{"compound": "Ta3WSe8", "space_group": "Cm", "method": "r2SCAN+rVV10", "average partial charge on tantalum by Bader partitioning [e]": 1.66, "average partial charge on tungsten by Bader partitioning [e]": 1.06, "average partial charge on selenium by Bader partitioning [e]": -0.76}
{"compound": "Sc5Zn2Ga5", "space_group": "Immm", "method": "r²SCAN", "reflectance at 450 nm [%]": 53, "reflectance at 550 nm [%]": 54, "reflectance at 633 nm [%]": 57, "reflectance at 650 nm [%]": 57}
{"compound": "IrPd8Pt2", "space_group": "C2/m", "method": "r²SCAN", "cell volume per atom [Å3/atom]": 15}
{"compound": "Fr2AgSbBr6", "space_group": "Fm-3m", "method": "r2SCAN+rVV10", "average partial charge on francium by Bader partitioning [e]": 0.87, "average partial charge on silver by Bader partitioning [e]": 0.55, "average partial charge on antimony by Bader partitioning [e]": 1.39, "average partial charge on bromine by Bader partitioning [e]": -0.61}
{"compound": "AgRhF4", "space_group": "Cmmm", "method": "r2SCAN shifted to the HSE06 gap", "threshold energy for direct absorption of 1 per micrometer [eV]": 3.00, "theoretical E_onset − Eg [eV]": 0.24, "threshold energy for direct absorption of 10 per micrometer [eV]": 3.53, "direct-transition absorption coefficient α(589 nm) [per μm]": 0.00, "η_max of an ideal 0.5 μm thick solar cell (direct transitions only) [%]": 4.5}
{"compound": "PdSeS", "space_group": "P3m1", "method": "r2SCAN+rVV10", "hyperbolic bandwidth [eV]": 0.00, "average imaginary part of the interband relative permittivity (800–2500 nm)": 44}
{"compound": "SrCuSb", "space_group": "I4_1md", "method": "r2SCAN+rVV10", "number of electrons in occupied 3d states per Cu atom": 9.8, "occupied Cu 3d band center relative to the Fermi level [eV]": -3.06, "number of electrons in occupied 5s states per Sb atom": 1.7, "occupied Sb 5s band center relative to the Fermi level [eV]": -9.59, "number of electrons in occupied 5p states per Sb atom": 4.6, "occupied Sb 5p band center relative to the Fermi level [eV]": -2.58}
{"compound": "Cs4HgSb2", "space_group": "R-3m", "method": "r2SCAN+rVV10", "mean atoms-in-molecules (AIM) basin volume for Cs [Å3]": 46.1, "mean atoms-in-molecules (AIM) basin volume for Hg [Å3]": 41.0, "mean atoms-in-molecules (AIM) basin volume for Sb [Å3]": 63.6}
{"compound": "Ta4GeC2As", "space_group": "P-6m2", "method": "r²SCAN", "average partial charge on tantalum by Bader partitioning [e]": 1.57, "average partial charge on germanium by Bader partitioning [e]": -1.04, "average partial charge on carbon by Bader partitioning [e]": -2.01, "average partial charge on arsenic by Bader partitioning [e]": -1.21}
{"compound": "Ni2MnFe3(PO4)6", "space_group": "R3", "method": "r2SCAN+U", "P–O nearest-neighbor distance [Å]": 1.51, "Mn–O nearest-neighbor distance [Å]": 1.85, "Fe–O nearest-neighbor distance [Å]": 1.89, "Ni–O nearest-neighbor distance [Å]": 2.09}
{"compound": "Rb6AlSb3", "space_group": "P2_1/m", "method": "r2SCAN+rVV10", "E_above_hull [meV per atom]": 0.0, "atomisation energy per atom [eV atom⁻¹]": 2.28, "crystallographic density Dx [g/cm3]": 3.79, "formation energy per atom including spin-orbit coupling [eV atom⁻¹]": -0.574}
{"compound": "Mg3Rh3CuZn2", "space_group": "P-62m", "method": "r²SCAN", "density of states at the Fermi level [per eV per atom]": 0.31}
{"compound": "MgCdMnF6", "space_group": "P-31c", "method": "HSE", "magnitude of the largest Mn magnetic moment within atomic spheres [μB]": 4.32}
{"compound": "LiSrCuF6", "space_group": "P312", "method": "HSE", "theoretical smallest direct gap [eV]": 4.46}
{"compound": "C6H8GdNO9S", "space_group": "P-1", "method": "r2SCAN+rVV10", "modulus of rigidity (G) [GPa]": 11.1, "tensile modulus [GPa]": 28.9, "Poisson ratio": 0.30, "crystallographic density Dx [g/cm3]": 2.57, "inverse volume compressibility [GPa]": 19.3, "universal anisotropy index (5G_V/GR + KV/KR − 6)": 8.2}
{"compound": "K2(BF4)F2", "space_group": "Cm", "method": "r2SCAN shifted to the HSE06 gap", "589 nm refractive index for polarization 9° off the c-axis": 1.35, "589 nm index of refraction with vibration direction approximately normal to (100)": 1.35, "refractive index for 589 nm light polarised parallel to the b-axis": 1.53}
{"compound": "C7H5ClN2O3", "space_group": "P2_1/c", "method": "r2SCAN+rVV10", "m*_DOS (electrons) [m₀]": 17, "effective density of states for electrons at T = 300 K [per cm³]": 1.8e+21, "splitting between the lowest and second-lowest conduction bands [eV]": 0.00, "effective mass (holes) [m₀]": 11, "hole DOS effective mass [m₀]": 12, "effective density of states in the valence band at 300 K [per cm³]": 1.1e+21}
{"compound": "ZnIn2TeS3", "space_group": "P2/m", "method": "r2SCAN+rVV10", "mean atoms-in-molecules (AIM) basin volume for Zn [Å3]": 14.4, "mean atoms-in-molecules (AIM) basin volume for In [Å3]": 18.4, "mean atoms-in-molecules (AIM) basin volume for Te [Å3]": 40.5, "mean atoms-in-molecules (AIM) basin volume for S [Å3]": 28.7}
{"compound": "BaPt", "space_group": "P6_3/mmc", "method": "r²SCAN", "reflectance at 450 nm [%]": 36, "reflectance at 550 nm [%]": 30, "reflectance at 633 nm [%]": 32, "reflectance at 650 nm [%]": 32}
{"compound": "CsPr(SO4)2", "space_group": "Pnna", "method": "r²SCAN", "formation energy from the elements [eV atom⁻¹]": -2.3}
{"compound": "C4H9NO3", "space_group": "P2_12_12_1", "method": "r2SCAN+rVV10", "theoretical electronic band gap [eV]": 5.6}
{"compound": "PaPu4S5", "space_group": "P-1", "method": "r²SCAN", "E_above_hull [meV per atom]": 0.0, "atomisation energy per atom [eV atom⁻¹]": 5.51, "crystallographic density Dx [g/cm3]": 10.37, "formation energy per atom including spin-orbit coupling [eV atom⁻¹]": -2.064}
{"compound": "Co2AsP", "space_group": "Pmn21", "method": "r²SCAN", "Co 3d projected DOS at the Fermi level (states/eV per Co atom)": 0.42, "As 4s projected DOS at the Fermi level (states/eV per As atom)": 0.038, "As 4p projected DOS at the Fermi level (states/eV per As atom)": 0.17, "P 3p projected DOS at the Fermi level (states/eV per P atom)": 0.15}
{"compound": "Ba3La3MgTe8", "space_group": "R-3m", "method": "r2SCAN+rVV10", "elastic modulus c11 [GPa]": 63.7, "elastic modulus c12 [GPa]": 22.2, "elastic modulus c13 [GPa]": 30.5, "elastic modulus c33 [GPa]": 56.9, "elastic modulus c44 [GPa]": 29.8, "elastic modulus c14 [GPa]": -13.9}